{"formula": "Fm-3m YH2(111)/Pnma GeS(100) interface", "xc": "r2SCAN+rVV10", "shortest distance across [Å]": 2.51, "interface dipole [eV]": -0.715}
{"formula": "P-4m2 AlInP2(001) [zincblende (100)] on Cmc21 SrBi2Ta2O9(100)", "xc": "r2SCAN+rVV10", "shortest distance across [Å]": 2.15, "interface dipole [eV]": -1.34}
{"formula": "P63/mcm Zr5Si3(0001) on P63/mmc MnTe(0001)", "xc": "r2SCAN+rVV10", "shortest distance across [Å]": 2.54, "interface dipole [eV]": -1.74}
{"formula": "P63/mmc Ti2AlC(0001)/P4/nmm NdOBr(001) interface", "xc": "r2SCAN+rVV10", "shortest distance across [Å]": 2.56, "interface dipole [eV]": 1.22}
{"formula": "Im-3m Na(110)/C2/m CoGe(001) interface", "xc": "r2SCAN+rVV10", "shortest distance across [Å]": 2.73, "contact potential [eV]": -1.05}
{"formula": "Pnnm Pd2B(010)/I-42m Cu2CdGeTe4(001) interface", "xc": "r2SCAN+rVV10", "shortest distance across [Å]": 2.03, "interface dipole [eV]": -0.0107}
{"formula": "Fm-3m Ag(111)/R-3c LaAlO3(0001) interface, fit 3", "xc": "r2SCAN+rVV10", "shortest distance across [Å]": 2.35, "interface dipole [eV]": 1.31}
{"formula": "I41/amd TiO2(112) on Fd-3m C(100)", "xc": "r2SCAN+rVV10", "shortest distance across [Å]": 1.25}
{"formula": "R-3m KNdS2(10-14)/Fd-3m Si(100) interface", "xc": "r2SCAN+rVV10", "shortest distance across [Å]": 2.27, "interface dipole [eV]": -1.70}
{"formula": "P-3m1 Ba3MgNb2O9(01-11) on Fd-3m Ge(100)", "xc": "r2SCAN+rVV10", "shortest distance across [Å]": 1.87, "interface dipole [eV]": -3.56}
{"formula": "Fm-3m Ag(110)/R-3m RbSmS2(0001) interface, fit 2", "xc": "r2SCAN+rVV10", "shortest distance across [Å]": 3.42, "interface dipole [eV]": 2.20}
{"formula": "Im-3m K(110)/P63/mmc InSe(0001) interface", "xc": "r2SCAN+rVV10", "shortest distance across [Å]": 3.13, "interface dipole [eV]": -2.18}
{"formula": "P42/n Zr3Si(110)/Pnna BiTaO4(010) interface", "xc": "r2SCAN+rVV10", "shortest distance across [Å]": 1.92, "interface dipole [eV]": 0.842}
{"formula": "P-6m2 MoP(0001)/P-6m2 InSe(0001) interface", "xc": "r2SCAN+rVV10", "shortest distance across [Å]": 2.49, "interface dipole [eV]": -0.904}
{"formula": "R-3 MgTiO3(0001)/Fd-3m Si(111) interface", "xc": "r2SCAN+rVV10", "shortest distance across [Å]": 1.74}
{"formula": "Fd-3m C(111)/R-3 MgTiO3(0001) interface", "xc": "r2SCAN+rVV10", "shortest distance across [Å]": 2.16}